Simulation summary

| Crystal | Symmetry | Theory | Shear modulus G [GPa] | Young's modulus (Y) [GPa] |
|---|---|---|---|---|
| GdMgRh$_{2}$ | Fm$\bar{3}$m | DFT-PBE | 42.9 | 114 |